Calculated properties

Cu7Ge in P21/m
functional: r2SCAN
formation energy: 0.01 eV per atom